{"compound": "Tl4CdSb4Te", "space_group": "#160", "method": "vdW-DF2", "remark": "without LO-TO splitting", "top zone-centre optical mode [1/cm]": 130}